When C10H2CuF12O4 [P-1] (at 3 GPa) is calculated with r²SCAN+D3(BJ), the total magnetic moment per atom is 0.03 μ_B/atom.
When Mg4Sr3Y [P4/mmm] is calculated with PBEsol, the frequency of the lowest Γ-point optical mode (negative values denote imaginary frequencies) is 55.23 cm^-1.
When C12H12N2Se2 [P-1] (at 3 GPa) is calculated with rVV10, the volume is 9.2 Å3/atom.
We ran HSE06 on LiErS2 [R-3m] and found that its maximum spin magnetic moment on a single atom is 2.965 μB.
We ran HSE06+D3(BJ) on C10H10Cl4N2Pt [C2/m] and found that its effective mass of electrons is 2.46 m_e.
We ran PBEsol on Ag2Sb4Sr3Zn2 [P-3m1] (+6.75% shear strain between [1-100] and [0001]) and found that its DOS near E_F (about ±0.4 eV) is 0.116 states/eV per atom, its energy relative to the unstrained structure is 5.968 meV per atom and its stress in shear is 1.154 GPa.
We ran r²SCAN+D3(BJ) on S5TeZr3 [P3m1] and found that its theoretical band-gap energy is 0.00 eV.
When Pb2AlTaO6 [P4/mmm] (on the lattice of Pb2FeTaO6) is calculated with MS2, the median optical transition energy is 6.033 eV.
We ran MACE-MPA-0 (machine-learned potential) on Cr2N5Ru2V [R3m] and found that its formation energy from the elements is -0.13 eV/atom.
We ran PBEsol on Cu4Ge4Y3 [Immm] (+1.5% uniaxial strain along [001]) and found that its energy relative to the unstrained structure is 2.369 meV per atom and its uniaxial tensile stress (negative in compression) is 2.875 GPa.
We ran PBEsol on S3Sr [Aea2] (remark: doubtful: two programs disagree under PBEsol) and found that its effective mass of electrons is 0.67 m_e.
We ran r²SCAN on Ni3Ag [I4/mmm] and found that its volume is 12.1 Å3/atom.